DFT results

We ran r²SCAN+U on Cs2NaFeF6 (space group Fm-3m) and found that its Vzz(Cs) is 0.00 ×10²¹ V/m², its Vzz(Na) is 0.00 ×10²¹ V/m², its Vzz(Fe) is 0.00 ×10²¹ V/m², its Vzz(F) is 7.04 ×10²¹ V/m² and its asymmetry parameter η of the F EFG tensor is 0.00.